Computed values

According to DFT-LDA, IBrCl2 (Cm) (remark: doubtful: the cell and its end members may not have kept one structure) has a mixing enthalpy with respect to Cm ICl and Cm BrCl of -8.610 meV atom⁻¹.